intermetallic Mn2RuRh in P4/mmm, No. 123 / r2SCAN / unscreened plasma energy of the conduction electrons: 4.46 eV / smallest eigenvalue of the unscreened plasma frequency tensor: 4.23 eV / lowest plasmon energy: 9.27 eV / −ε1/ε2 at 633 nm: 0.30 / solar absorptance of an opaque sample: 37 % / luminous transmittance of a 10 nm thick film: 23 %